First-principles data

HSE gives a pair made of a substitutional N impurity at the C site and a substitutional F impurity at the C site (NC–FC) in 4H-SiC (in its lowest form at each charge) (remark: not checked against measurements) a relaxation volume in charge state -1 with the Fermi level at the valence band maximum of 6.0 Å^3, a defect relaxation volume in charge state -1 at EF = E_CBM of 5.7 Å^3, a ∂E^f/∂ε_biax, (001) plane, tensile ε > 0, q = -1, EF = VBM of -10 meV/%, a strain derivative of the defect formation energy for uniaxial stress along [100] (tensile strain positive), charge state -1, EF at the VBM, minimum over defect orientations of -23 meV/% and a formation energy change per unit tensile strain under [100] uniaxial stress, highest value over orientations, q = -1, EF at the valence band maximum of 25 meV/%. ωB97X-D3(BJ) gives gaseous GaMe2Et (name: ethyldimethylgallium) a ZPE of 3.702 eV. RPBE on r2SCAN geometries gives vacancy-mediated migration of Cu in Ti₂N (space group P4₂/mnm) (on Ti's site, paired with a vacancy of Ti) (remark: the same calculation in r2SCAN missed its lab check) a Q at fixed vacancy concentration of 1.79 eV. r2SCAN+rVV10 predicts that a C atom (in CH3S; bonded to 3 H and S) of reacted MeSH (split into CH3S (on Mo) and H (on Mo)) on Mo(110), with half a layer of O in threefold hollows (2×1) (coverage 0.89 per nm²) (remark: other products may be lower) has a bond length d(C-H) of 1.09 Å, a bond length d(C-S) of 1.83 Å and a vertical distance above the highest heavy atom of the adsorbate-free surface of 2.3 Å.